DFT results

PBEsol ΔSCF on r2SCAN+rVV10 geometries gives a surface Mg atom (bonded to 5 O, and to F of the adsorbate; 1.1 Å below the adsorbate-free surface's top heavy atom; one of 3 alike) beside reacted HF (split into F (on Mg) and H2O (with OH from the slab, with no bond to the surface)) on hydroxylated MgO(111) (13.1 bridging OH/nm²) (coverage 1.09 per nm²) (remark: its lab check passed, but had no case like this; other products may be lower) a core-level Mg 2p3/2 binding-energy shift (relative to the substrate's own line) of 0.29 eV.